Simulation summary

| crystal | space group | case | theory | remark | highest-frequency Γ mode without LO–TO splitting [cm^-1] |
|---|---|---|---|---|---|
| tetragonal RbNaTe | P4/nmm | - | GGA-PBEsol | without LO-TO splitting | 177 |
| CsRb2NbSe3Te | Cm | +2% uniaxial strain along [010] | HISS | without LO-TO splitting | 330 |
| B3AlN2As2 | Cm | - | r²SCAN | without LO-TO splitting | 893 |
| orthorhombic CoAl₃ | Cmcm | - | PET-OMAD-S (machine-learned potential) | without LO-TO splitting | 451 |